Simulation summary

Calculations on a neutral Hf-site vacancy (V_Hf) in HfZrO4 (space group P2_1/m) (supercell of 24 atoms) with PBE0@PBE yield a computed maximum gap around the Fermi energy of 3.385 eV, a computed E_LUMO − E_HOMO of 2.115 eV, a total magnetic moment per cell of 4 μ_B and a max. atomic spin moment ms of 0.412 μ_B.